step MoCl$_{5}$* + Si* → MoCl$_{4}$* + SiCl* on Mo(321) with a preadsorbed Si coverage of 5.4 nm⁻², slab area 1.11 × 10⁻¹⁴ cm² per cell by r2SCAN+rVV10//rev-vdW-DF2 (remark: the same calculation in rev-vdW-DF2 missed its lab check on clean surfaces' barriers; the clean surface was searched harder than the layer; the clean surface's value is doubtful; the top lies below the separated reactants or products) → energy of the transition state less that on the clean surface, both relative to the gas 1.82 eV
reaction Ir(C2H4)2(Cp)* → Ir(C2H4)(Cp)* + C2H4* on Ir(211) precovered with 4.4 CO per nm², slab area 1.82 × 10⁻¹⁴ cm² per cell by r2SCAN+rVV10//rev-vdW-DF2 (remark: the same calculation in rev-vdW-DF2 missed its lab check on clean surfaces' barriers; the barrier may be far too high, as the path may not begin at the reactant's lowest pose; the clean surface was searched harder than the layer; the clean surface's cell may differ in width; the clean surface's value is doubtful) → energy of the transition state less that on the clean surface, both relative to the gas 2.03 eV
surface step Mo(CO)6* → Mo(CO)5* + CO* on Si-terminated tetragonal MoSi2(112) with a preadsorbed N(CH3)2 coverage of 3.6 nm⁻², 1.65 nm² cell by RPBE//rev-vdW-DF2 (remark: it binds differently on the clean surface) → energy of the transition state less that on the clean surface, both relative to the gas 2.79 eV
reaction (CH3)2NNH2* → N(CH3)2* + NH2* on Rh(111) precovered with 1.3 hfac per nm², 1.57 nm² cell, hfac: hexafluoroacetylacetonate by RPBE//rev-vdW-DF2 (remark: the clean surface's cell may differ in width) → energy of the transition state less that on the clean surface, both relative to the gas -0.21 eV